r²SCAN+rVV10 gives NaI(H$_{2}$O)$_{2}$ (2L) (remark: this method failed a lab check: normal stiffness) an out-of-plane interlayer force constant per unit area of 54.5 GPa/nm.